Calculated properties

crystal  symmetry  system  theory  remark  net moment [μB/atom]  measured
USb2  P4/nmm  -  DFT-r2SCAN  not the ground state  0.68  -
Fe$_{4}$TaHf$_{3}$  No. 123  -  PBEsol+SOC  -  0.13  -
CuMnS$_{2}$  No. 166  -  DFT-HSE06  -  0.50  -
Al$_{2}$PtCo$_{3}$Ir$_{2}$  No. 47  -  DFT-HSE06  -  0.88  -
MnLi$_{2}$Cl$_{4}$  No. 121  ↑↑↓ spin order  DFT-PBEsol  -  0.24  -
molybdenum dioxide  No. 205  constrained to the RuO$_{2}$ lattice  LAK  -  0.67  -
EuCuSF  P4/nmm  +1% uniaxial strain along [001]  DFT-HSE06  -  1.75  -
CoIr$_{9}$Ru$_{2}$  No. 123  pressurized to 1.5 GPa  DFT-PBEsol  -  0.05  -
CuCo$_{4}$Ta  No. 216  under biaxial strain of +3% in the (001) plane  DFT-PBEsol  doubtful  0.48  -
GaCoCrRu  No. 216  -  r²SCAN-L  -  0.52  -
rosiaite-type nickel antimonate  No. 162  pressurized to 4.5 GPa  DFT-HSE06  -  0.22  -
CoFe$_{3}$Hf$_{4}$  No. 47  -  WC  -  0.14  -
VPt3  Pm-3m  -  r²SCAN+rVV10  doubtful  0.33  saturation moment per atom 0.0253 μB (Cu3Au type, atomically ordered)
MnFe5PtPd  Amm2  -  DFT-r2SCAN  -  2.36  -
CoMn$_{4}$Ta$_{5}$  No. 123  pressurized to 16 GPa  DFT-PBEsol  -  0.13  -
cubic perovskite URbO$_{3}$  -  -  DFT-PBEsol  -  0.20  -